First-principles data

## the reaction CH2CCH* → CHCCH* + H* on Mo(111)
r2SCAN+rVV10//rev-vdW-DF2 results
remark: not checked against measurements
energy of reaction with all species adsorbed separately: -0.13 eV

## amorphous HfO₂ surface bearing 6.7 OH groups per nm², reaction [C4H9S]* + MoCl5 → Cl* + [C4H9S]MoCl4 at a full inhibitor layer of butanethiol (bound by BuSH + OH* → C4H9S* + H2O; 3.3 per nm²), 1.19 nm² cell
r2SCAN+rVV10 results
remark: not checked against measurements; one patch of a glass that a learned potential made; the separated products may be too high
ΔE, separated reactants → separated products: -0.79 eV

## fluorinated (0001)-oriented alpha-phase Al₂O₃, fluorine areal density 15.3×10¹⁴ cm⁻², ligand transfer F* + Al(CH3)3 → CH3* + AlF(CH3)2, which hands CH3 to a top Al atom (originally bonded to 3 O and 3 F), 1.37 nm² cell
RPBE//r2SCAN+rVV10 results
remark: not checked against measurements; a surface atom is also pulled from its site; the product has a lower form
E_rxn, isolated reactants to isolated products: 1.26 eV
reaction energy of the product desorption step: 0.65 eV

## adsorbed H₂ + adsorbed F → adsorbed HF + adsorbed H over Ru(0001)
optB88-vdW//rev-vdW-DF2 results
remark: not checked against measurements
energy of reaction with all species adsorbed separately: 0.11 eV

## the reaction TiI* + H* → Ti* + HI* on Al-terminated Al3Ti(110)
RPBE//rev-vdW-DF2 results
remark: this method puts whole depositions too far uphill
energy of reaction with all species adsorbed separately: 2.17 eV

## the reaction Rh(CH2CHCHCH2)(Cp)* → Rh(Cp)* + CH2CHCHCH2* on Rh(111)
rev-vdW-DF2 results
remark: this method puts whole depositions too far uphill
energy of reaction with all species adsorbed separately: -0.54 eV

## CH₃O* dissociation into CH₃* + O* on ScSi(010) (Sc/Si termination, c < a < b setting)
rev-vdW-DF2 results
remark: not checked against measurements; the program warned about an electronic state
energy of reaction with all species adsorbed separately: -0.75 eV

## the reaction SiI3OC(CH3)(CHC(CH3)(O))* → SiI2OC(CH3)(CHC(CH3)(O))* + I* on Si-terminated MnP-type RhSi(011) (axes b < a < c)
optB88-vdW//rev-vdW-DF2 results
remark: not checked against measurements; a lower, chelated state may have been missed
energy of reaction with all species adsorbed separately: -1.60 eV

## decomposition of adsorbed SiOC(CF₃)(CHC(CF₃)(O)) to adsorbed hexafluoroacetylacetonate and an adsorbed silicon atom on Ir(111), hfac: hexafluoroacetylacetonate
RPBE//rev-vdW-DF2 results
remark: not checked against measurements
energy of reaction with all species adsorbed separately: 0.40 eV

## AlN(0001), with NH2 on three in four of the top Al atoms and NH3 on the rest, reaction NH2* + AcOH → OAc* + NH3 (AcOH = acetic acid), 1.00 nm² cell
HSE06-D3(BJ)//r2SCAN+rVV10 results
remark: not checked against measurements; the polar slab has an unscreened field
ΔE_r for forming the adsorbed products from the non-interacting reactants: -0.83 eV
ΔE, separated reactants → separated products: -0.56 eV
byproduct desorption energy, E_des: 0.27 eV

## surface reaction CH₃C(CH₃)NC(CH₃)NC(CH₂)CH₂* + O* ⟶ CH₃C(CH₂)NC(CH₃)NC(CH₂)CH₂* + OH* on the Cu(111) slab
optB88-vdW//rev-vdW-DF2 results
remark: not checked against measurements
energy of reaction with all species adsorbed separately: -0.44 eV

## otherwise H-covered 4H-SiC(0001), reaction Cl* + H* → HCl(g) (recombinative desorption) at two neighbouring top atoms (Si-Cl and Si-H), 0.98 nm² cell
rev-vdW-DF2//r2SCAN+rVV10 results
remark: not checked against measurements; its electronic state is in doubt
energy of reaction to the separated products: 4.09 eV

## Br loss from SiBr₄* to give SiBr₃* and Br* on the Si-terminated (210) facet of TiSi (axis convention b < c < a)
r2SCAN+rVV10//rev-vdW-DF2 results
remark: not checked against measurements
energy of reaction with all species adsorbed separately: -1.91 eV

## hydrogenated a-SiC containing 42 atom % H (Si₄₀C₄₄H₆₀ supercell), reaction Si-C + HF → Si-F + H-C of one molecule with one Si-C bond, at one 1.91 Å bond picked for a low product, with the attacked Si bonded to 1 H and 3 C, and the leaving C to 1 H and 3 Si at angles of 101°, 103° and 131° to the bond
r2SCAN+rVV10 results
remark: this method missed its lab check on reaction energies; the glass is a bond-switching model
energy of the product minus that of the free molecule plus the empty glass: -2.15 eV

## transfer of one H atom from adsorbed cyclo[CH₂CH₂CHCHCH] to the Al-terminated (110) face of Al₃Ta to leave adsorbed CpH
r2SCAN+rVV10//rev-vdW-DF2 results
remark: not checked against measurements
energy of reaction with all species adsorbed separately: 0.91 eV

## CH₃CHNCH₃(a) → CH₃CNCH₃(a) + H(a) on NiAl(110)-Al/Ni
r2SCAN+rVV10//rev-vdW-DF2 results
remark: not checked against measurements
energy of reaction with all species adsorbed separately: -0.39 eV

## dehydrated surface of amorphous SiO₂ bearing strained, exposed Si centers and 1.4 free OH groups per square nanometer, reaction [C6H6N]* + Ru(tmm)(CO)3 → [C6H6N]Ru(tmm)(CO)2* + CO (Ru(tmm)(CO)3 = tricarbonyl(trimethylenemethane)ruthenium) at a full inhibitor layer of aniline (bound by aniline → C6H6N* + H*; 1.4 per nm²), 1.45 nm² cell
HSE06-D3(BJ)//r2SCAN+rVV10 results
remark: not checked against measurements; one patch of a glass that a learned potential made; the slab has a lower form
ΔE_r for forming the adsorbed products from the non-interacting reactants: 0.69 eV
ΔE, separated reactants → separated products: 0.91 eV

## otherwise clean GaN(10-10), reaction C2H5* + H* → C2H6(g) (recombinative desorption) at two bonded surface atoms (Ga-C2H5 and N-H), 1.32 nm² cell
RPBE//r2SCAN+rVV10 results
remark: not checked against measurements
energy of reaction to the separated products: 0.96 eV
pre-desorption reaction energy (to adsorbed products): 1.16 eV
E_des (product): -0.20 eV

## reaction Al(CH3CH(CH2)CH3)2(N(CH3)2)* → Al(CH3CH(CH2)CH3)2* + N(CH3)2* on Al/Sc-terminated Al3Sc(111)
RPBE//rev-vdW-DF2 results
remark: this method puts whole depositions too far uphill
energy of reaction with all species adsorbed separately: -0.11 eV

## Si(001)-(2×1)-H surface, one Ge atom located just below the surface reaction site, reaction H* + H* → H2(g) (recombinative desorption) at the two atoms of one dimer (Si-H and Si-H), 2.36 nm² cell
RPBE//r2SCAN+rVV10 results
remark: not checked against measurements
energy of reaction to the separated products: 1.83 eV
pre-desorption reaction energy (to adsorbed products): 1.84 eV
E_des (product): -0.02 eV

## reaction CH2C* → CH2* + C* on Si-terminated hexagonal MoSi2(10-11)
rev-vdW-DF2 results
remark: not checked against measurements
energy of reaction with all species adsorbed separately: 0.04 eV

## β-Si3N4(0001) with 6.0 Si-H and 6.0 NH per nm², reaction Si-H* + aniline → Si-NHPh* + H2, 1.50 nm² cell
r2SCAN+rVV10 results
remark: not checked against measurements
ΔE_r for forming the adsorbed products from the non-interacting reactants: -0.72 eV
ΔE, separated reactants → separated products: -0.64 eV
byproduct desorption energy, E_des: 0.09 eV

## C₂H₅* → CH₃CH* + H* on the Si-terminated tetragonal WSi₂(112) surface
rev-vdW-DF2 results
remark: not checked against measurements; the surface itself rearranges
energy of reaction with all species adsorbed separately: 0.38 eV

## reaction Ti(N(CH3)2)3(NH3)(Cp)* → Ti(N(CH3)2)3(NH2)(Cp)* + H* on N/Ti-terminated TiN(100)
rev-vdW-DF2 results
remark: this method puts whole depositions too far uphill
energy of reaction with all species adsorbed separately: 0.40 eV